{"compound": "bare Ni(111)", "system": "ordered monolayer of the carboxylic acid C7HF5O2 (R-COOH → RCOO* + ½ H2, R = pentafluorophenyl), 3.21 molecules per nm², 2 per cell", "method": "BEEF-vdW on rev-vdW-DF2 geometries", "remark": "not checked against measurements", "reaction energy per molecule (from the uncoated surface and the gas, negative if favourable) [eV]": -1.00, "work function of the uncoated surface [eV]": 5.28}
{"compound": "bare tetragonal SrTiO3(001), SrO-ended", "system": "ordered monolayer of the alcohol C4H10O (R-OH → RO* + H*, R = butyl, H* on a surface anion), 4.95 molecules per nm², 3 per cell", "method": "r²SCAN+rVV10 on rev-vdW-DF2 geometries", "remark": "not checked against measurements", "reaction energy per molecule (from the uncoated surface and the gas, negative if favourable) [eV]": -1.56}
{"compound": "unmodified TiN (100) surface", "system": "ordered monolayer of the carboxylic acid C12H22O2 (R-COOH → RCOO* + ½ H2, R = undec-10-enyl), molecular coverage 3.74 nm⁻², 1 per periodic cell", "method": "rev-vdW-DF2", "remark": "not checked against measurements", "reaction energy per molecule (from the uncoated surface and the gas, negative if favourable) [eV]": -3.11, "reaction energy per area (from the uncoated surface and the gas, negative if favourable) [eV/nm²]": -11.6, "work function of the uncoated surface [eV]": 3.20}
{"compound": "pristine Pt(111)", "system": "ordered monolayer of the carboxylic acid C5H10O2 (R-COOH → RCOO* + ½ H2, R = butyl), molecular coverage 4.28 nm⁻², 2 per periodic cell", "method": "optB88-vdW on rev-vdW-DF2 geometries", "remark": "not checked against measurements", "reaction energy per molecule (from the uncoated surface and the gas, negative if favourable) [eV]": -0.84}
{"compound": "bare GaN(10-10)", "system": "ordered monolayer of the thiol C6H6S (R-SH → RS* + H*, R = phenyl, H* on a surface anion), 4.06 molecules per nm², 2 per cell", "method": "BEEF-vdW on rev-vdW-DF2 geometries", "remark": "not checked against measurements", "reaction energy per molecule (from the uncoated surface and the gas, negative if favourable) [eV]": -2.63}
{"compound": "pristine Ag(111)", "system": "ordered monolayer of the sulfonic acid C10H5F17O3S (R-SO3H → RSO3* + ½ H2, R = 1H,1H,2H,2H-perfluorodecyl), molecular coverage 2.78 nm⁻², 1 per periodic cell", "method": "optB88-vdW on rev-vdW-DF2 geometries", "remark": "not checked against measurements", "reaction energy per molecule (from the uncoated surface and the gas, negative if favourable) [eV]": -2.09}